Computed values

At the DFT-HSE06 level, a nitrogen-on-boron antisite complexed with hydrogen in an interstitial position in hexagonal BN (trigonal C_3v center with net charge +1, cell parameters taken from experiment) shows a H...N separation between the hydrogen of the defect and the closest acceptor it points towards of 1.86 angstrom and a nitrogen–hydrogen bond distance in the defect center of 1.045 angstrom.